Calculated properties

formula; case; theory; remark; highest filled level relative to the wurtzite phase's (aligned at the anions) [eV]; lowest empty level relative to the wurtzite phase's (aligned at the anions) [eV]
h-BN-like GaN with 12.5% Ge and 4.17% compensating vacancies on the cation sublattice, constrained to be planar; stress-free, Ga₄₀Ge₆N₄₈ SQS supercell, one configuration; HSE06 on r2SCAN+rVV10 geometries; not checked against measurements; -0.45; -0.11
layered hexagonal (held flat) GaN with Sc on 41.7% of the cation sites, with the dopants filling whole columns along c; stress-free, Ga28Sc20N48 cell; HSE06 on r2SCAN+rVV10 geometries; not checked against measurements; 0.95; -0.23
zinc blende AlN with Dy on 8.33% of the cation sites; stress-free, one quasi-random Al44Dy4N48 cell; HSE06 on r2SCAN+rVV10 geometries; "not checked against measurements; 4f levels left out"; -0.15; -0.86
Be/Si co-doped zinc-blende AlN (12.5% Be and 12.5% Si, as fractions of cation sites); stress-free, Al₃₆Be₆Si₆N₄₈ SQS supercell, one configuration; HSE06 on r2SCAN+rVV10 geometries; not checked against measurements; -0.34; -1.34
zinc blende Al0.75Sc0.25N with Y on 8.33% of the cation sites; stress-free, one quasi-random Al32Sc12Y4N48 cell; HSE06 on r2SCAN+rVV10 geometries; not checked against measurements; -0.07; -0.75
rock salt Al0.67Sc0.33N with Mg on 8.33% of the cation sites and O on 8.33% of the anion sites; stress-free, one quasi-random Al28Sc16Mg4N44O4 cell; HSE06 on r2SCAN+rVV10 geometries; not checked against measurements; 0.86; -0.78
zinc blende GaN doped with 16.7% Sc on the cation sites; stress-free, Ga₄₀Sc₈N₄₈ SQS supercell, one configuration; HSE06 on r2SCAN+rVV10 geometries; not checked against measurements; -0.13; -0.06
Ca/Ge co-doped zinc-blende AlN (8.33% Ca and 8.33% Ge, as fractions of cation sites); stress-free, Al₄₀Ca₄Ge₄N₄₈ SQS supercell, one configuration; HSE06 on r2SCAN+rVV10 geometries; not checked against measurements; 0.15; -0.27
zinc blende ZnO with Cd on 16.7% of the cation sites; stress-free, one quasi-random Zn40Cd8O48 cell; HSE06 on r2SCAN+rVV10 geometries; not checked against measurements; 0.00; -0.12
zinc blende Zn0.67Mg0.33O with uncompensated vacancies on 2.08% of the O sites; stress-free, one quasi-random Zn32Mg16O47 cell; HSE06 on r2SCAN+rVV10 geometries; not checked against measurements; -0.12; -0.14
rocksalt-structured GaN with 8.33% of its cation sites taken by Mg and 8.33% by Zr; stress-free, Ga₄₀Mg₄Zr₄N₄₈ SQS supercell, one configuration; HSE06 on r2SCAN+rVV10 geometries; not checked against measurements; 0.14; -0.55
zinc blende AlN doped with 8.33% Yb on the cation sites; stress-free, Al₄₄Yb₄N₄₈ SQS supercell, one configuration; HSE06 on r2SCAN+rVV10 geometries; "not checked against measurements; 4f levels left out"; -0.13; -0.95